Computed values

α-quartz SiO2(0001) with a geminal silanol surface concentration of 9.7 × 10¹⁴ cm⁻², C atom (bonded to 3 H and Ga; one of 3 alike) of intact adsorbed GaMe3, coverage 0.70 per nm²
functional: r²SCAN+rVV10
bond distance R(C–H): 1.09 Å
bond distance R(C–Ga): 1.98 Å
height z (z = 0 at the top heavy atom of the adsorbate-free surface): 2.0 Å